Computed values

According to r²SCAN, the (112̄0) BaSc₂S₃ surface (space group P3̄m1) (thickness t = 5.7 Å) has a calculated energy band gap of 0.0 eV.
At the r2SCAN+D3(BJ) level, the (110) Rb₂TcBr₂I₄ surface (space group C2/m) (thickness t = 12.3 Å) shows a DOS within ~0.2 eV of E_F of 1.336 states/eV per atom.